Computed values

At the DFT (r2SCAN) level, CdMg2O4Zn [I-42m] shows a lowest optical phonon at the zone centre (negative if imaginary) of 130.2 cm⁻¹, a mean electronic relative permittivity of 3.686 and a long-wavelength refractive index (mean over directions) of 1.920. At the rigid-ion Morse (force field) level, O6Sr2TiZr [C2/m] shows a lowest optical phonon at the zone centre (negative if imaginary) of 20.44 cm⁻¹. At the PET-OMat-S+D3(BJ) (machine-learned potential) level, AlGaTe3 [Cmc21] shows a lowest optical phonon at the zone centre (negative if imaginary) of 36.33 cm⁻¹. At the hybrid DFT (HSE06) level, Hf2TiVN [P4/mmm] shows a lowest optical phonon at the zone centre (negative if imaginary) of 126.7 cm⁻¹. According to GFN1-xTB (tight binding), Sn3Si7 [I-4m2] (-1.5% biaxial strain in the (001) plane, other dimensions held) has a lowest optical phonon at the zone centre (negative if imaginary) of -27.61 cm⁻¹. At the DFT-PBEsol level, chalcopyrite copper indium ditelluride ((110) plane strained biaxially by -1.5%) shows a lowest optical phonon at the zone centre (negative if imaginary) of 45.83 cm⁻¹. According to DFT (r2SCAN), Ta2W3 [R-3m] has a lowest optical phonon at the zone centre (negative if imaginary) of 157.1 cm⁻¹. According to MACE-MPA-0 (machine-learned potential), In3Mg3Ni2Ru [P-62m] has a lowest optical phonon at the zone centre (negative if imaginary) of 54.53 cm⁻¹.